crystal & symmetry & method & energy difference between the first and second conduction bands [eV] & hole eff. mass [m₀] & valence band DOS mass [m₀] & valence-band effective DOS at 300 K [cm^-3] & energy spacing of the two uppermost valence bands [eV] \\
\hline
BaCeGeO$_5$ & C2/c & r2SCAN meta-GGA & 0.00 & 2.2 & 7.3 & 5e+20 & 0.20 \\
BiNpO$_4$(OH)$_2$ & P$\bar{1}$ & r2SCAN meta-GGA & 0.43 & 1.7 & 2.1 & 7.6e+19 & 0.72 \\